Formula	Symmetry	Theory	Remark	Magnetic moment per atom [μB/atom]
Pt₅CuO₈	P-4m2, #115	DFT-r2SCAN	the magnetic order is undecided	0.1